First-principles data

trigonal SrZn₂P₂ (P3̄m1), 300 K by DFT (r2SCAN) → κL along a 8.9 W m⁻¹ K⁻¹, κ_lat (b axis) 8.9 W m⁻¹ K⁻¹, κL along c 5.9 W m⁻¹ K⁻¹
tetragonal Tb₂O(SeO₃)₂ (P4₂/ncm), 600 K by DFT (r2SCAN) → κL along a 1.5 W m⁻¹ K⁻¹, κ_lat (b axis) 1.5 W m⁻¹ K⁻¹, κL along c 2.2 W m⁻¹ K⁻¹